DFT results

crystal  case  theory  remark  lattice thermal conductivity at 300 K (free paths limited by boundaries to 20 nm) [W/(m K)]  lattice thermal conductivity at 300 K (free paths limited by boundaries to 100 nm) [W/(m K)]  lattice thermal conductivity at 300 K (free paths limited by boundaries to 1000 nm) [W/(m K)]
4H-SiC  S-for-C substitution (SC), 4H, C(h) site, neutral defects at 1×10²⁰ cm⁻³, directionally averaged  HSE06 (partly with r²SCAN force constants) + T-matrix and Boltzmann transport  the same calculation in r2SCAN missed its lab check; from a small supercell, whose images affect the defect strongly  24.9  54.7  117